{"compound": "2H-aluminum nitride", "system": "selenium-on-nitrogen substitution, defect charge of -1", "method": "HSE", "separation between the selenium atom and each of its 2 nearest aluminum atoms [Å]": 2.27, "radial force constant kr between Se and each of its 2 nearest Al neighbours [eV/Å²]": 10.7, "separation between selenium and its 3rd closest neighbouring aluminum atom [Å]": 2.32, "k_stretch(Se–Al) for the 3rd nearest Al [eV/Å²]": 8.3, "distance between Se and its 4th closest Al neighbour [Å]": 2.39, "bond-stretching force constant k between Se and its 4th closest Al atom [eV/Å²]": 5.7}